Simulation summary

## Cd₆S₄SeTe (R3, No. 146), V_Cd⁰ defect (next to 4 S), supercell size: 24 atoms, reference: pure elements
PBEsol results
formation energy: 3.7 eV